First-principles data

Formula	System	Method	Remark	Isotropic ¹³⁹La hyperfine coupling a [MHz]	Axial ¹³⁹La hyperfine coupling b (A∥ = a + 2b) [MHz]
hexagonal La₂O₃	Vac_O–Y_La complex, charge -1, spin 1/2, on the O site with 6 La at a mean 2.73 Å, about C1 symmetry, nucleus: La with 7 O at 2.37 to 2.91 Å, 3.73 Å from the atom with the most spin	DD-PBE0 on HSE06 geometries	this charge is never the stable one; the defect's images may have set the spin's place; the isotropic part lacks core polarization	-7.77	4.24